With DD-PBE0 + transition-state theory with r²SCAN prefactors, we obtain for interstitial O in amorphous In-Ga-Zn oxide (In:Ga:Zn = 3:2:1) (mean over sites) (remark: a learned potential made the glass; not checked against measurements; it may sooner change its charge at some sites; a lower hop is often missed) a log10 of the lowest-barrier hop's rate per second (charge -2, the spare oxide ion moves on, at 100 °C) of 2.1, a log10 of the lowest-barrier hop's rate per second (charge -2, the spare oxide ion moves on, at 250 °C) of 5.1 and a log10 of the lowest-barrier hop's rate per second (charge -2, the spare oxide ion moves on, at 400 °C) of 6.8.